Simulation summary

According to LAK on r2SCAN geometries, an O atom (bonded to 3 In and 1 Zn; 2.59 Å from the defect) at an O vacancy holding two H (charge +2; as one H on metal and a hydroxyl; the missing O was bonded to 2 In and 1 Zn; nearest metals In at 2.1 Å, Zn at 2.1 Å, In at 2.2 Å, Ga at 2.9 Å and Zn at 3.4 Å) in a-InGaZnO$_4$ obtained at a quenching rate of 3 K ps⁻¹ (remark: such values missed their lab check; a learned potential made the glass) has a nuclear quadrupole coupling constant C_Q of ¹⁷O of -2.61 MHz.